DFT results

We ran r2SCAN+rVV10 on SrPbAs2 in No. 122 and found that its enthalpy of formation is -0.47 eV/atom.

When BiScIrO6 in No. 150 is calculated with r2SCAN+rVV10, the enthalpy of formation is -1.75 eV/atom.

We ran r2SCAN on Nd2PtGe2 in I41/amd (remark: 4f moments left out) and found that its magnetic moment is 0.00 Bohr magnetons per atom.

We ran r2SCAN on NbGe5 in P-1 and found that its magnetic moment is 0.00 Bohr magnetons per atom.

When PtZrIrS5 in P2/m is calculated with r2SCAN+rVV10, the ρ is 6.80 g/cm3, the E_hull (compound itself excluded from the hull) is 65 meV per atom, the E_coh is 5.32 eV/atom and the density of states at the Fermi energy is 0.03 per eV per atom.

We ran r2SCAN+rVV10 on Sc2SeS2 in No. 15 and found that its magnetic moment is 0.00 Bohr magnetons per atom.

We ran r2SCAN on Y3NiHfN5 in No. 8 and found that its enthalpy of formation is -1.62 eV/atom.

We ran r2SCAN on Li2NiSc2O5 in R3m and found that its theoretical E_g is 2.35 eV.

When Sr3IrO5 in Immm is calculated with r2SCAN, the enthalpy of formation is -2.25 eV/atom.

We ran r2SCAN+rVV10 on the (10-1) surface of Nb2VSe9 in P21/m and found that its surface formation energy is 0.19 J/m^2.

When α-quartz SiO2 in P3121 is calculated with r2SCAN, the theoretical E_g is 6.59 eV. In experiments on it, the band gap is 9.0 eV (quartz, approximate).

When Mo3B2 in No. 127 is calculated with r2SCAN, the magnetic moment is 0.00 Bohr magnetons per atom.

When LiGd2HI4 in No. 51 is calculated with r2SCAN, the enthalpy of formation is -1.25 eV/atom.

When V3W5Cu2 in No. 57 is calculated with r2SCAN, the enthalpy of formation is -0.05 eV/atom.

We ran r2SCAN on Li3AsO4 in Pmn21 and found that its enthalpy of formation is -2.09 eV/atom. As measured, it has a formation enthalpy of -1702.4 kJ/mol, or -2.2055 eV/atom (298.15 K).

When ZrIr4Zn in No. 123 is calculated with r2SCAN, the atomic volume is 14.9 A^3/atom.

We ran r2SCAN+rVV10 on Cs5CuGaSb3 in No. 160 and found that its ρ is 4.05 g/cm3, its E_hull (compound itself excluded from the hull) is 153 meV per atom and its E_coh is 2.35 eV/atom.

When Sc2CrMoN5 in No. 2 is calculated with r2SCAN, the maximum local magnetic moment is 2.18 μB, the μ_0M is 0.00 T and the E(lowest non-FM order) − E(FM) is -74 meV per magnetic atom.

When Fe7Ta3O18 in No. 149 is calculated with r2SCAN, the bulk elastic modulus is 162 GPa.

We ran r2SCAN on Ti5AlSb2 in No. 140 and found that its enthalpy of formation is -0.57 eV/atom.

When AlF in No. 148 is calculated with r2SCAN, the theoretical E_g is 0.00 eV.

When Y3Rh2Sb3 in R3m is calculated with r2SCAN, the atomic volume is 23.7 A^3/atom.

We ran r2SCAN+rVV10 on Zn3TeSe2O4 in No. 4 and found that its ρ is 5.05 g/cm3, its E_hull (compound itself excluded from the hull) is 121 meV per atom and its E_coh is 3.50 eV/atom.

When Ag12PdAu3Te6Cl2 in No. 155 is calculated with r2SCAN+rVV10, the modulus of rigidity (G) is 8.9 GPa and the Young's modulus is 25.2 GPa.

When AlTiSe3 in Pm is calculated with r2SCAN+rVV10 (remark: the magnetic order is undecided), the magnetic moment is 0.20 Bohr magnetons per atom.

We ran r2SCAN+rVV10 on the (201) surface of NaLaAu2As2 in Pnnm and found that its surface formation energy is 0.89 J/m^2.

We ran r2SCAN on Ni2NbSi in No. 62 and found that its atomic volume is 12.7 A^3/atom.

We ran r2SCAN+U on FeSc3O6 in No. 2 and found that its magnetic moment is 0.00 Bohr magnetons per atom.

When Sr2AlS3 in P2/c is calculated with r2SCAN, the ρ is 3.23 g/cm3, the E_hull (compound itself excluded from the hull) is 313 meV per atom and the E_coh is 4.39 eV/atom.

We ran r2SCAN+U+rVV10 on MgCr(CO3)2 in No. 5 and found that its atomic volume is 9.6 A^3/atom.

We ran r2SCAN+rVV10 on Bi2ZrO5 in P21/c and found that its theoretical E_g (direct) is 2.57 eV.

We ran r2SCAN on Sr2Zn2SiN4 in No. 14 and found that its ρ is 5.18 g/cm3, its E_hull (compound itself excluded from the hull) is 88 meV per atom and its E_coh is 4.14 eV/atom.